Simulation summary

## P_W at the (114)[1-10] symmetric tilt grain boundary in C11b WSi₂, area per solute atom of 0.82 nm²
RPBE results
remark: not checked against measurements
Rice-Wang embrittlement energy per solute atom, signed negative for embrittlers and positive for cohesion enhancers, solute at its lowest-energy site on either fracture surface: -2.45 eV

## P at the Σ13 symmetric tilt grain boundary of bcc Mo with boundary plane (431) and tilt axis [-111], area per solute atom of 1.01 nm²
r²SCAN results
remark: only its sign was checked against measurements
Rice-Wang embrittlement energy per solute atom, signed negative for embrittlers and positive for cohesion enhancers, solute at its lowest-energy site on either fracture surface: -1.28 eV
change in the Griffith work of interfacial separation due to the solute (most stable site on either fracture surface): -0.20 J/m^2

## Sn at the Σ7 (21-30)[0001] symmetric tilt grain boundary in hcp Ru, one solute atom per 0.61 nm²
r²SCAN results
remark: only its sign was checked against measurements; the host has moments that may be an artifact
Rice-Wang embrittlement energy per solute atom, signed negative for embrittlers and positive for cohesion enhancers, solute at its lowest-energy site on either fracture surface: -1.35 eV
change in the Griffith work of interfacial separation due to the solute (most stable site on either fracture surface): -0.35 J/m^2

## Cl at the Cu Σ3 (111)[1-10] symmetric tilt GB (fcc), area per solute atom of 0.66 nm²
RPBE results
remark: only its sign in r2SCAN was checked against measurements
Rice-Wang embrittlement energy per solute atom, signed negative for embrittlers and positive for cohesion enhancers, solute not redistributed after cleavage: -2.91 eV

## C segregant at the Ti-terminated Ru(0001)/TiN(111) coincidence interface, 1 solute per 1.01 nm², 16:13 surface unit cell match, twist angle 13.9°, TiN strain 0.3% and 0.3%
PBEsol results
remark: the same calculation in r2SCAN missed its lab check; an idealized interface, with no sites tried inside the TiN; the conductor would break within itself first
Rice-Wang change in work of separation per solute atom, solute on the Ru fracture surface (negative if embrittling): 0.38 eV

## B segregated at the Σ9 (114)[1-10] symmetric tilt grain boundary in bcc W, area per solute atom of 0.85 nm²
RPBE results
remark: only its sign in r2SCAN was checked against measurements
Rice-Wang embrittlement energy per solute atom, signed negative for embrittlers and positive for cohesion enhancers, solute at its lowest-energy site on either fracture surface: 0.41 eV

## Cl_Ti substitutional defect at the (101) twin boundary in C54-type TiSi₂, A = 0.80 nm² per solute, unit cell set with c > b > a
RPBE results
remark: not checked against measurements; a lower, rearranged form isn't counted
Rice-Wang embrittlement energy per solute atom, signed negative for embrittlers and positive for cohesion enhancers, solute at its lowest-energy site on either fracture surface: -5.15 eV

## substitutional P at the Ru site of the Σ5 (310)[001] symmetric tilt grain boundary in CsCl-type RuAl, area per solute atom of 0.84 nm²
RPBE results
remark: not checked against measurements
Rice-Wang embrittlement energy per solute atom, signed negative for embrittlers and positive for cohesion enhancers, solute at its lowest-energy site on either fracture surface: -1.54 eV

## carbon at the coincidence-lattice interface between the (001) faces of Cu and TiN, 1 solute per 0.83 nm², 13:9 surface unit cell match, twist angle 33.7°, TiN strain 1.5% and 1.5%
r²SCAN results
remark: this method missed its lab check; an idealized interface, with no sites tried inside the TiN
Rice-Wang embrittlement energy per solute atom, signed negative for embrittlers and positive for cohesion enhancers, solute ending up on the TiN fracture surface: 0.96 eV
change in work of separation per unit area, solute on the TiN fracture surface: 0.19 J/m^2

## Ir(P) Σ11 (113)/[1-10] symmetric tilt grain boundary, fcc Ir host with P at the boundary, area per solute atom of 0.86 nm²
r²SCAN results
remark: only its sign was checked against measurements
Rice-Wang embrittlement energy per solute atom, signed negative for embrittlers and positive for cohesion enhancers, solute not redistributed after cleavage: -1.99 eV
segregation-induced change in ideal work of fracture per unit area, solute staying at its as-cleaved site: -0.37 J/m^2

## S substituting for Ir at the Σ3 (111)[1-10] symmetric tilt grain boundary in CsCl-type IrAl, one solute atom per 0.62 nm²
PBEsol results
remark: not checked against measurements; the fracture surfaces are metastable
Rice-Wang embrittlement energy per solute atom, signed negative for embrittlers and positive for cohesion enhancers, solute at its lowest-energy site on either fracture surface: -3.70 eV

## interstitial F in the Σ5 (310)[001] symmetric tilt GB of CaF2-structured NiSi₂, area per solute atom of 0.92 nm²
RPBE results
remark: not checked against measurements; the fracture surfaces are metastable; the cut leaves faces that lie above the crystal's plain ones
Rice-Wang embrittlement energy per solute atom, signed negative for embrittlers and positive for cohesion enhancers, solute not redistributed after cleavage: -0.90 eV

## C replacing Si at the (110) twin boundary in NiSi with the MnP structure, area per solute atom of 0.68 nm²
r²SCAN results
remark: not checked against measurements; the fracture surfaces are metastable
Rice-Wang embrittlement energy per solute atom, signed negative for embrittlers and positive for cohesion enhancers, solute not redistributed after cleavage: -0.37 eV
segregation-induced change in ideal work of fracture per unit area, solute staying at its as-cleaved site: -0.09 J/m^2
free surface segregation energy E_seg (bulk NiSi substitutional reference, solute not moved from its as-cleaved site, exothermic negative): -0.90 eV

## Ru substituting for Al at the Σ3 (112)[1-10] symmetric tilt grain boundary in CsCl-type NiAl, one solute atom per 0.80 nm²
PBEsol results
remark: not checked against measurements; a lower, rearranged form isn't counted
Rice-Wang embrittlement energy per solute atom, signed negative for embrittlers and positive for cohesion enhancers, solute at its lowest-energy site on either fracture surface: 0.10 eV

## Si-for-Al substitution at the CSL interface of RuAl(110) and WC-type TaN(0001) (Ta-terminated), 1 solute per 1.51 nm², 6:10 surface unit cell match, twist angle 24.7°, TaN strain 1.6% and -0.5%
r²SCAN results
remark: this method missed its lab check; an idealized interface, with no sites tried inside the TaN; the host has moments that may be an artifact; may not be fully relaxed; the conductor would break within itself first
Rice-Wang embrittlement energy per solute atom, signed negative for embrittlers and positive for cohesion enhancers, solute ending up on the TaN fracture surface: 3.09 eV
change in work of separation per unit area, solute on the TaN fracture surface: 0.33 J/m^2

## Bi at the coincidence interface of Cu(111) with Ta-terminated WC-type TaN(0001), one solute atom per 0.66 nm², matched at 4:3 surface cells, rotated by 30°, TaN strained by -0.6% and -0.6%
RPBE results
remark: the same calculation in r2SCAN missed its lab check; an idealized interface, with no sites tried inside the TaN; the conductor would break within itself first
Rice-Wang change in work of separation per solute atom, solute on the Cu fracture surface (negative if embrittling): -1.97 eV

## S substituting for Al at the metastable form of the coincidence interface of NiAl(110) with N-terminated wurtzite AlN(000-1), 1 solute per 0.93 nm², 8:11 surface unit cell match, twist angle 12.4°, AlN strain 3.7% and -2.7%
r²SCAN results
remark: this method missed its lab check; an idealized interface, with no sites tried inside the AlN; the clean interface may be only metastable; the conductor would break within itself first; the fracture surfaces are metastable
Rice-Wang embrittlement energy per solute atom, signed negative for embrittlers and positive for cohesion enhancers, solute ending up on the NiAl fracture surface: -1.49 eV
change in work of separation per unit area, solute on the NiAl fracture surface: -0.26 J/m^2

## O at the coincidence interface of Ir(111) with O-terminated α-quartz SiO2(0001), 1 solute per 0.83 nm², 13:4 surface unit cell match, twist angle 13.9°, SiO₂ strain -0.4% and -0.4%
PBEsol results
remark: the same calculation in r2SCAN missed its lab check; an idealized interface, with no sites tried inside the SiO2; the partner has distorted; the fracture surfaces are metastable; the bare oxygen-rich face may have a lower form
Rice-Wang change in work of separation per solute atom, solute on the Ir fracture surface (negative if embrittling): -1.01 eV

## Cl substituting for Al at the coincidence interface of NiAl(110) with bcc Ta(110), Γ = 1/0.70 atoms/nm², 2:3 interface supercell, twisted by 0°, Ta lattice strained 0.1% and 0.1%
RPBE results
remark: the same calculation in r2SCAN missed its lab check; an idealized interface, with no sites tried inside the Ta; the conductor would break within itself first
Rice-Wang change in work of separation per solute atom, solute on the Ta fracture surface (negative if embrittling): -3.23 eV

## substitutional Ag on Co sites at the Σ11 (113)[1-10] symmetric tilt grain boundary of fluorite-type CoSi₂, area per solute atom of 0.94 nm²
r²SCAN results
remark: not checked against measurements; the host has moments that may be an artifact; the fracture surfaces are metastable
Rice-Wang embrittlement energy per solute atom, signed negative for embrittlers and positive for cohesion enhancers, solute not redistributed after cleavage: -1.46 eV
segregation-induced change in ideal work of fracture per unit area, solute staying at its as-cleaved site: -0.25 J/m^2
free surface segregation energy E_seg (bulk CoSi₂ substitutional reference, solute not moved from its as-cleaved site, exothermic negative): -2.26 eV

## Ni at the coincidence boundary between Cu (111) and Ru (0001), Γ = 1/0.72 atoms/nm², 13:12 interface supercell, twisted by 16.1°, Ru lattice strained -2.7% and -2.7%
PBEsol results
remark: the same calculation in r2SCAN missed its lab check; an idealized interface, with no sites tried inside the Ru; the conductor would break within itself first
Rice-Wang change in work of separation per solute atom, solute on the Cu fracture surface (negative if embrittling): 0.08 eV

## B at the Ir(111)/bcc Ta(110) coincidence interface, Γ = 1/0.77 atoms/nm², 6:5 interface supercell, twisted by 19.5°, Ta lattice strained 0.8% and -1.3%
r²SCAN results
remark: this method missed its lab check; an idealized interface, with no sites tried inside the Ta; the conductor would break within itself first
Rice-Wang change in work of separation per solute atom, solute on the Ta fracture surface (negative if embrittling): -0.51 eV
W_sep(segregated) − W_sep(clean), solute on the Ta free surface: -0.11 J/m^2

## Rh(111)/Si-terminated 3C-SiC(111) coincidence interface containing N, 1 solute per 0.75 nm², 4:3 surface unit cell match, twist angle 30°, SiC strain 0.7% and 0.7%
RPBE results
remark: the same calculation in r2SCAN missed its lab check; an idealized interface, with no sites tried inside the SiC; the conductor would break within itself first; includes a transfer of charge that parted faces wouldn't have
Rice-Wang embrittlement energy per solute atom, signed negative for embrittlers and positive for cohesion enhancers, solute ending up on the SiC fracture surface: -2.00 eV

## substitutional Ti at the Rh site of the Σ5 (310)[001] symmetric tilt grain boundary in CsCl-type RhAl, area per solute atom of 0.84 nm²
PBEsol results
remark: not checked against measurements
Rice-Wang embrittlement energy per solute atom, signed negative for embrittlers and positive for cohesion enhancers, solute at its lowest-energy site on either fracture surface: -0.24 eV

## Ta segregant at the N-terminated Mo(110)/TiN(111) coincidence interface, 1 solute per 0.98 nm², 14:13 surface unit cell match, twist angle 0.8°, TiN strain 0.2% and -2.7%
RPBE results
remark: the same calculation in r2SCAN missed its lab check; an idealized interface, with no sites tried inside the TiN; the fracture surfaces are metastable
Rice-Wang change in work of separation per solute atom, solute on the Mo fracture surface (negative if embrittling): 0.50 eV

## H interstitial at the coincidence-lattice interface between Al₃Sc(111) and Ti(0001), Γ = 1/0.87 atoms/nm², 1:4 interface supercell, twisted by 0°, Ti lattice strained -1.6% and -1.6%
PBEsol results
remark: the same calculation in r2SCAN missed its lab check; an idealized interface, with no sites tried inside the Ti; the conductor would break within itself first
Rice-Wang embrittlement energy per solute atom, signed negative for embrittlers and positive for cohesion enhancers, solute ending up on the Al₃Sc fracture surface: 0.24 eV

## O at the coincidence boundary between Ir (111) and Ti (0001), Γ = 1/1.02 atoms/nm², 16:13 interface supercell, twisted by 13.9°, Ti lattice strained 2.7% and 2.7%
PBEsol results
remark: the same calculation in r2SCAN missed its lab check; an idealized interface, with no sites tried inside the Ti; the interface's composition is only metastable; a lower structure may exist; a lower, rearranged form isn't counted; the conductor would break within itself first
Rice-Wang change in work of separation per solute atom, solute on the Ti fracture surface (negative if embrittling): -1.38 eV

## Al substituting for W at the coincidence interface of tetragonal WSi2(110) with Ti-terminated TiN(111), one solute atom per 0.71 nm², matched at 4:9 surface cells, rotated by 0.2°, TiN strained by 1.2% and 0.4%
PBEsol results
remark: the same calculation in r2SCAN missed its lab check; an idealized interface, with no sites tried inside the TiN; the conductor would break within itself first
Rice-Wang embrittlement energy per solute atom, signed negative for embrittlers and positive for cohesion enhancers, solute ending up on the TiN fracture surface: 0.03 eV

## H at the coincidence interface of Rh(111) with β-Si3N4(0001), one solute atom per 1.56 nm², matched at 25:3 surface cells, rotated by 30°, Si3N4 strained by 2% and 2%
RPBE results
remark: the same calculation in r2SCAN missed its lab check; an idealized interface, with no sites tried inside the Si3N4
Rice-Wang change in work of separation per solute atom, solute on the Rh fracture surface (negative if embrittling): 0.01 eV

## interfacial Cl in the Ir(111)/Si₃N₄(0001) coincidence interface (beta polymorph of Si₃N₄), 1 solute per 1.60 nm², 25:3 surface unit cell match, twist angle 30°, Si₃N₄ strain 3.2% and 3.2%
RPBE results
remark: the same calculation in r2SCAN missed its lab check; an idealized interface, with no sites tried inside the Si3N4
Rice-Wang change in work of separation per solute atom, solute on the Ir fracture surface (negative if embrittling): -2.13 eV

## interstitial C at the coincidence interface of Si-terminated CoSi2(111) with β-Si3N4(0001), 1 solute per 0.49 nm², 4:1 surface unit cell match, twist angle 0°, Si₃N₄ strain -1.2% and -1.2%
r²SCAN results
remark: this method missed its lab check; an idealized interface, with no sites tried inside the Si3N4; the fracture surfaces are metastable
Rice-Wang embrittlement energy per solute atom, signed negative for embrittlers and positive for cohesion enhancers, solute ending up on the CoSi₂ fracture surface: 0.30 eV
change in work of separation per unit area, solute on the CoSi₂ fracture surface: 0.10 J/m^2

## interstitial N at the coincidence interface of Al3Sc(111) with two sheets of graphene, solute coverage of one atom per 0.87 nm², surface unit cells matched 3:16, relative rotation 30°, 1.8% and 1.8% strain on graphene
r2SCAN+rVV10 results
remark: the same calculation in r2SCAN missed its lab check; an idealized interface, with no sites tried inside the graphene
change in ideal cleavage energy per impurity atom with the impurity staying on graphene (Rice–Wang, negative if weakening): 5.56 eV
change in the work of separation per area (solute on the graphene fracture surface): 1.03 J/m²